r2SCAN+rVV10 gives K3Sc(PO4)2 [P-3, no. 147] a calculated minimum vertical gap between the valence and conduction bands of 5.05 eV.
hybrid DFT (HSE06) predicts that lithium hexafluorohafnate [P-31m, no. 162] has a calculated minimum vertical gap between the valence and conduction bands of 10.02 eV.
r2SCAN+U predicts that potassium manganese fluoride (KMn2F7) [Cmce, no. 64] has a calculated minimum vertical gap between the valence and conduction bands of 2.03 eV.
hybrid DFT (HSE06) gives sodium selenate [Fd-3m, no. 227] a calculated minimum vertical gap between the valence and conduction bands of 5.32 eV.